Calculated properties

formula, space group, theory, remark, "E_mix (ref. Cu4Ag3In3Sn2 and Cu4Pd3In3Sn2, both R3m) [meV atom⁻¹]"
Cu4AgPd2In3Sn2, Cm, HSE06, doubtful: it includes the strain energy of another functional's geometry, -7.740